DFT results

At the HSE06 level, a complex of a substitutional W impurity at the Hf site and an O self-interstitial ($\mathrm{W_{Hf}}$–$\mathrm{O_{i}}$) in ordered Hf$_{0.5}$Zr$_{0.5}$O$_2$ (space group Pc) (polar orthorhombic phase, Hf and Zr in alternate (001) planes, charge +1, spin 1/2, about C1 symmetry, nucleus: Zr with 8 O at 2.13 to 2.46 Å, 4.4 Å from the atom with the most spin) (remark: hardly checked against measurements for such a metal; this charge is never the stable one; the isotropic part is numerically unsure by about 3 MHz; the isotropic part lacks core polarization) shows an isotropic ⁹¹Zr hyperfine coupling a of 1.15 MHz.
According to HSE06, a complex of a substitutional Cl impurity at the O site and a F interstitial defect ($\mathrm{Cl_{O}}$–$\mathrm{F_{i}}$) in baddeleyite (zirconia) (charge -1, spin 1/2, on the O site with 3 Zr at a mean 2.09 Å, about C1 symmetry, nucleus: Zr with 7 O at 2.06 to 2.28 Å, 3.16 Å from the atom with the most spin) (remark: hardly checked against measurements for such a metal; much of the isotropic part may be the PAW potential's error; the isotropic part is numerically unsure by about 3 MHz; the orbital term is left out, and may be large; the isotropic part lacks core polarization) has an isotropic ⁹¹Zr hyperfine coupling a of 24.5 MHz.